Compound	Case	Method	Remark	Result
monoclinic HfO2	nearest-neighbor W_Hf–v_O pair, ground-state configuration in each charge state	r2SCAN meta-GGA	the supercell may bias an open shell's anisotropy; not checked against measurements	minimum eigenvalue of the elastic dipole tensor P(q = -1), electron chemical potential at the VBM (positive for a defect that expands the host) -6.3 eV; intermediate principal component of the defect elastic dipole in charge state -1, Fermi energy at the valence-band maximum, positive for a defect that expands the host 0.0 eV; largest principal value of the elastic dipole tensor in charge state -1 with the Fermi level at the VBM (positive for lattice expansion) 4.2 eV
4H-SiC	point defect Ti_i, ground-state configuration in each charge state	r2SCAN meta-GGA	the spin is unsure; not checked against measurements	lowest principal elastic dipole moment at charge 0 (positive sign: defect expands the lattice) 6.6 eV; intermediate principal elastic dipole component, charge 0 (sign convention: positive = expansive) 20.2 eV; maximum eigenvalue of the elastic dipole tensor Pij for q = 0 (positive = expansive) 29.0 eV